## m-HfO₂(1̄11)-supported Rh_6 cluster (bare support), most stable structure located, not reacted with the substrate
r²SCAN+rVV10 results
remark: this method missed its lab check
E_form per atom (vs. bulk metal): 1.88 eV
per-atom atomization energy of the supported cluster, to free atoms and the bare surface: 3.90 eV
E_4 + E_2 − E_N (adsorbed clusters, N the total number of atoms): 1.83 eV
E_3 + E_3 − E_N (adsorbed clusters, N the total number of atoms): 2.28 eV

## Ir_2 on bare Si(100)-p(2×2) featuring buckled surface dimers, no passivation, energetically lowest form found, including reactive binding to the surface
GGA-PBEsol results
remark: the same calculation in r2SCAN+rVV10 missed its lab check; may include a change of the surface itself; an atom lies within the surface; it reacts with the surface, and a lower structure may well be missing
E_form per atom (vs. bulk metal): 0.32 eV
per-atom atomization energy of the supported cluster, to free atoms and the bare surface: 8.05 eV